* YBr2F (space group Immm): HSE06 hybrid DFT calculated minimum direct band gap 4.88 eV, calculated fundamental gap including spin–orbit effects 4.68 eV
* Ag7Te2S2 (space group C2/m): r2SCAN meta-GGA Vzz(Te) 20.6 ×10²¹ V/m², (Vxx − Vyy)/Vzz at the Te site 0.58, Vzz(S) 4.25 ×10²¹ V/m², (Vxx − Vyy)/Vzz at the S site 0.05, magnitude of CQ(S) 7.14 MHz, maximum sulfur nuclear quadrupole resonance (NQR) frequency 3.57 MHz
* Ag2Br9CaRb3 (space group P-3m1): r²SCAN+rVV10 plasma frequency 1.02 eV, r.m.s. Fermi speed 2.39 ×10⁵ m/s, ρλ 121 ×10⁻¹⁶ Ω m², minimum unscreened plasma frequency 0.66 eV, Drude plasma energy (maximum over directions) 1.16 eV, ρ × λ (best axis) 97.3 ×10⁻¹⁶ Ω m²
* CrI8Mg3 (space group C2/m): r²SCAN+U+rVV10 Cr spin moment magnitude (with SOC) 3.74 Bohr magnetons, spin contribution to the total magnetic moment with SOC 4.01 μB per formula unit
* Bi7O24Ti6Y (space group P1): r²SCAN+SOC band gap Eg including spin-orbit coupling (r2SCAN) 2.52 eV
* CrN2Sr (space group P21/c): r2SCAN meta-GGA ⟨V_Bader⟩(Sr) 17.8 Å³, ⟨V_Bader⟩(Cr) 8.8 Å³, ⟨V_Bader⟩(N) 16.4 Å³
* MgO6Ra2Te (space group Fm-3m): r2SCAN meta-GGA calculated minimum direct band gap 2.56 eV, calculated fundamental gap including spin–orbit effects 2.56 eV
* spinel CuInS4Sn (space group Imma): r2SCAN meta-GGA band gap pressure coefficient 35.6 meV/GPa, calculated dE_g/d ln V -2.79 eV, calculated dE_g^dir/d ln V -3.42 eV, bulk modulus 78.6 GPa
* GeLa6P4 (space group Cmcm): r²SCAN+rVV10 formation enthalpy -1.54 eV/atom
* AsSc4SnTe2 (space group P2/m): r2SCAN meta-GGA N_5p(EF) of Te in states/(eV·Te atom) 0.058
* N3S2SeY6 (space group C2/m): r2SCAN meta-GGA K0 122 GPa
* LaNiPtAl2 (space group P4/nmm): r2SCAN meta-GGA plasma frequency 4.01 eV, r.m.s. Fermi speed 4.16 ×10⁵ m/s, ρλ 13.8 ×10⁻¹⁶ Ω m², minimum unscreened plasma frequency 2.61 eV, Drude plasma energy (maximum over directions) 4.55 eV, ρ × λ (best axis) 10.9 ×10⁻¹⁶ Ω m²
* CoMnIO6 (space group P-31c): r²SCAN+U electron density-of-states effective mass 0.71 m0, conduction-band effective DOS at 300 K 1.5e+19 per cm³, spacing of the two lowest conduction bands in the spin channel of the CBM 0.52 eV, hole eff. mass 15 m0, effective hole mass for density of states calculations 19 m0, effective density of states for holes at T = 300 K 2.1e+21 per cm³
* InMoPd6 (space group P4/mmm): r2SCAN meta-GGA second-order elastic constant C11 265 GPa, second-order elastic constant C12 146 GPa, second-order elastic constant C13 145 GPa, second-order elastic constant C33 254 GPa, second-order elastic constant C44 89.3 GPa, second-order elastic constant C66 96.5 GPa
* Sc4Pd2Cu3 (space group C2/m): r2SCAN meta-GGA real part of the dielectric function at 633 nm -4.2, imaginary part of the dielectric function at 633 nm 11
* V6MnGe (space group Pm-3): r2SCAN meta-GGA ratio of absorption cross-section to particle volume for a small sphere suspended in water at wavelengths of 400 to 700 nm 11 μm²/μm³, ratio of absorption cross-section to particle volume for a small sphere suspended in water at wavelengths of 700 to 1350 nm 2.8 μm²/μm³